Within WC, tetragonal Sc4FeRuPd2 (P4/mmm, no. 123) is found to have a density of states within about 0.4 eV of the Fermi level of 0.451 states/eV per atom.

Within r2SCAN meta-GGA, a substitutional In impurity at the Ga site (In_Ga) in rhombohedral Mg2Pt3Ga2 (R-3m, no. 166) (1 in every 14 substituted) is found to have a density of states within about 0.4 eV of the Fermi level of 0.226 states/eV per atom.